When hexagonal HI2Nd (P63/mmc, hexagonal) (+1.5% shear strain between [11-20] and [0001]) is calculated with rVV10, the mean nearest-neighbour distance is 2.818 Å, the minimum distance from I to its nearest neighbors is 3.235 Å and the longest I bond length in the first coordination shell is 3.242 Å. When YbCo2 (Fd-3m) (+3% biaxial strain in the (001) plane, other dimensions held) is calculated with DFT-PBEsol, the mean nearest-neighbour distance is 2.649 Å, the minimum distance from Yb to its nearest neighbors is 2.920 Å and the longest Yb bond length in the first coordination shell is 3.094 Å. We ran DFT-r2SCAN on tetragonal intermetallic Au2CuAl (P4/mmm, tetragonal) (on the lattice of Pt2CuAl) and found that its mean nearest-neighbour distance is 2.643 Å and its average distance from the Au site to its 12 nearest neighbors is 2.698 Å. We ran DFT-HSE06 on NaLi2BiCl6 (R3) (on the lattice of NaLi2BiBr6) and found that its mean nearest-neighbour distance is 2.564 Å and its average distance from the Cl site to its 4 nearest neighbors is 2.876 Å. When rock-salt ScS (Fm-3m) (-2.25% uniaxial strain along [001], other dimensions held) is calculated with DFT-r2SCAN, the mean nearest-neighbour distance is 2.546 Å, the minimum distance from Sc to its nearest neighbors is 2.546 Å and the longest Sc bond length in the first coordination shell is 2.604 Å. When rhombohedral BaPbF6 (barium hexafluoroplumbate(IV)) (R-3m, rhombohedral) (on the lattice of BaMoF6) is calculated with DFT-r2SCAN, the mean nearest-neighbour distance is 2.145 Å and the average distance from the Pb site to its 6 nearest neighbors is 2.059 Å. When hexagonal AuAlO2 (gold aluminum oxide) (P63/mmc, hexagonal) (on the lattice of AuRhO2) is calculated with DFT-r2SCAN, the mean nearest-neighbour distance is 2.045 Å and the average distance from the Al site to its 6 nearest neighbors is 2.012 Å. We ran DFT-HSE06 on orthorhombic OPdRb2Se (Imm2, orthorhombic) (+5.4% shear strain between [010] and [001]) and found that its mean nearest-neighbour distance is 2.488 Å, its minimum distance from Pd to its nearest neighbors is 2.169 Å and its longest Pd bond length in the first coordination shell is 2.403 Å. We ran r²SCAN+rVV10 on rhombohedral WSe2 (tungsten(IV) selenide) (R3m, rhombohedral) (on the lattice of WS2) and found that its mean nearest-neighbour distance is 2.496 Å and its average distance from the Se site to its 3 nearest neighbors is 2.496 Å. We ran DFT-r2SCAN on monoclinic MoP2 (molybdenum diphosphide) (C2/m, monoclinic) (+3% biaxial strain in the (001) plane, other dimensions held) and found that its mean nearest-neighbour distance is 2.436 Å, its minimum distance from P to its nearest neighbors is 2.250 Å and its longest P bond length in the first coordination shell is 2.807 Å. When B11 AuTi (P4/nmm, tetragonal) (+2.4% uniaxial strain along [001], other dimensions held) is calculated with DFT-r2SCAN, the mean nearest-neighbour distance is 2.734 Å, the minimum distance from Ti to its nearest neighbors is 2.734 Å and the longest Ti bond length in the first coordination shell is 3.325 Å. When orthorhombic BaGeInSi2 (Imm2, orthorhombic) (on the lattice of BaInGa2Ge) is calculated with DFT-r2SCAN, the mean nearest-neighbour distance is 2.842 Å and the average Si-site bond length (first coordination sphere) is 2.702 Å. When tetragonal intermetallic Ni4AuSn3 (P4/mmm, tetragonal) (on the lattice of Ni4AuGa3) is calculated with DFT-r2SCAN, the mean nearest-neighbour distance is 2.526 Å and the average Sn-site bond length (first coordination sphere) is 2.567 Å. We ran DFT-PBEsol on rhombohedral SSe3Sn4 (R-3m, rhombohedral) (on the lattice of Pb4SSe3) and found that its mean nearest-neighbour distance is 3.015 Å and its average distance from the Sn site to its 6 nearest neighbors is 3.026 Å. We ran DFT-r2SCAN on Pd3Nb2O8 (P-1) (on the lattice of Cu3Nb2O8) and found that its mean nearest-neighbour distance is 1.910 Å and its average distance from the Pd site to its 4 nearest neighbors is 1.990 Å. When Co2Si (Fm-3m) (on the lattice of Ir2Si) is calculated with DFT-PBEsol, the mean nearest-neighbour distance is 2.423 Å and the average distance from the Co site to its 4 nearest neighbors is 2.423 Å. We ran DFT-r2SCAN on monoclinic HfO2 (P21/c) (-3.6% uniaxial strain along [100], other dimensions held) and found that its mean nearest-neighbour distance is 2.042 Å, its minimum distance from O to its nearest neighbors is 2.010 Å and its longest O bond length in the first coordination shell is 2.205 Å. When monoclinic Y2AgF8 (yttrium silver fluoride) (C2/m, monoclinic) (on the lattice of La2AgF8) is calculated with DFT-r2SCAN, the mean nearest-neighbour distance is 2.201 Å and the average distance from the Y site to its 8 nearest neighbors is 2.361 Å. When orthorhombic intermetallic SrZn (Cmcm, orthorhombic) (on the lattice of SrAl) is calculated with DFT-r2SCAN, the mean nearest-neighbour distance is 2.970 Å and the average distance from the Zn site to its 2 nearest neighbors is 2.572 Å. When delta-AuSn (+1% uniaxial strain along [11-20], other dimensions held) is calculated with DFT-r2SCAN, the mean nearest-neighbour distance is 2.843 Å, the minimum distance from Au to its nearest neighbors is 2.798 Å and the longest Au bond length in the first coordination shell is 2.890 Å. When Ba2ZnF6 (P-3m1) (+1.5% uniaxial strain along [0001], other dimensions held) is calculated with DFT-r2SCAN, the mean nearest-neighbour distance is 2.199 Å, the minimum distance from Ba to its nearest neighbors is 2.789 Å and the longest Ba bond length in the first coordination shell is 2.899 Å. We ran r²SCAN+rVV10 on monoclinic MoS4Te (P2/m, monoclinic) (+3% biaxial strain in the (100) plane, other dimensions held) and found that its mean nearest-neighbour distance is 2.513 Å, its minimum distance from Te to its nearest neighbors is 2.626 Å and its longest Te bond length in the first coordination shell is 2.653 Å. We ran DFT-r2SCAN on cubic intermetallic ZrRuRhGa (F-43m, cubic) (+2.25% shear strain between [110] and [001]) and found that its mean nearest-neighbour distance is 2.681 Å, its minimum distance from Zr to its nearest neighbors is 2.688 Å and its longest Zr bond length in the first coordination shell is 2.738 Å. We ran DFT-PBEsol on orthorhombic Ca2FeO3 (calcium iron oxide) (Immm, orthorhombic) (on the lattice of Sr2FeO3) and found that its mean nearest-neighbour distance is 2.098 Å and its average distance from the Ca site to its 7 nearest neighbors is 2.571 Å. When triclinic As3HgMgPSn2 (P1, triclinic) (+2.25% biaxial strain in the (001) plane, other dimensions held) is calculated with DFT-r2SCAN, the mean nearest-neighbour distance is 2.606 Å, the minimum distance from Mg to its nearest neighbors is 2.591 Å and the longest Mg bond length in the first coordination shell is 2.676 Å. We ran DFT-PBEsol on orthorhombic intermetallic TaMoAu2 (Cmmm, orthorhombic) (on the lattice of TaMoIr2) and found that its mean nearest-neighbour distance is 2.765 Å and its average distance from the Au site to its 12 nearest neighbors is 2.773 Å. When tetragonal intermetallic PdPtAgGa (I4/mmm, tetragonal) (+2% biaxial strain in the (001) plane, other dimensions held) is calculated with DFT-r2SCAN, the mean nearest-neighbour distance is 2.682 Å, the minimum distance from Pd to its nearest neighbors is 2.642 Å and the longest Pd bond length in the first coordination shell is 3.111 Å. We ran DFT-r2SCAN on tetragonal intermetallic Ti3Ru2Ga (P4/mmm, tetragonal) (on the lattice of Ti3Fe2Ga) and found that its mean nearest-neighbour distance is 2.589 Å and its average distance from the Ru site to its 8 nearest neighbors is 2.574 Å. When monoclinic Ba2BiO6Sb (+3% uniaxial strain along [100], other dimensions held) is calculated with DFT-r2SCAN, the mean nearest-neighbour distance is 2.193 Å, the minimum distance from O to its nearest neighbors is 2.009 Å and the longest O bond length in the first coordination shell is 2.025 Å. When trigonal Li4SSe3 (P3m1, trigonal) (+3.6% shear strain between [0001] and [11-20]) is calculated with DFT-HSE06, the mean nearest-neighbour distance is 2.479 Å. When AgGaGeSe4 (I-4) (on the lattice of AgGaSiSe4) is calculated with DFT-r2SCAN, the mean nearest-neighbour distance is 2.416 Å and the average distance from the Ge site to its 4 nearest neighbors is 2.371 Å. We ran r²SCAN+D3(BJ) on monoclinic Pt3S3Se5Ti (Pm, monoclinic) (on the lattice of ZrPt3S3Se5) and found that its mean nearest-neighbour distance is 2.438 Å and its average distance from the Ti site to its 6 nearest neighbors is 2.536 Å.